Calculated properties

r2SCAN shifted to the HSE06 gap predicts that CuGeO3 (copper germanate) in P21/c has an index of refraction along b at a wavelength of 589 nm of 2.01, a refractive index for 589 nm light polarised at an angle of 34° to the a-axis of 2.05 and a refractive index at 589 nm at 37° to the c axis of 2.17.